First-principles data

compound; functional; result
W Σ17(410) GB (configuration 2) with interstitial B in position 1; PET-MAD (a learned potential); "segregation energy per defect -3.64 eV; excess volume 0.333 Å"
the insertion of GeHCl into H3Si-SiH3; OrbMol (a learned potential, on PBE0 structures); "reaction energy -133.49 kJ/mol; singlet-triplet gap of the attacker 162.71 kJ/mol"